Calculated properties

polar orthorhombic HfO₂ (100) surface (Pca2₁, No. 29), slab thickness = 7.9 Å by PBE -> calculated band gap 4.17 eV [measured: HfO2 (phase not stated): band gap 5.6 eV (approximate, gate dielectric)]
W2MoGeSi5 (Fmm2), (010) surface, 13.6 Å film by LDA -> calculated band gap 0.00 eV
Mo₃SSe₄Te (Cm, No. 8) by PBE+D3(BJ) -> calculated band gap 0.68 eV
Y₂InAlO₆ (yttrium indium aluminum oxide) (R3, No. 146) by HSE06 -> calculated band gap 5.04 eV
zincite (ZnO), (10-10) slab, slab thickness = 8.5 Å by optB88-vdW -> calculated band gap 1.28 eV [measured: bulk ZnO (adamantine, P63mc): band gap 3.3 eV (300 K)]
GeSb2Se4 (R3m), sheet, 1 layer by HSE06 -> calculated band gap 0.30 eV
MoSeTe (P6₃mc, No. 186) by HSE06@PBE -> calculated band gap 1.04 eV
R8 Ge (11-20) surface, H-capped slab of thickness 7.5 Å by LDA -> calculated band gap 0.91 eV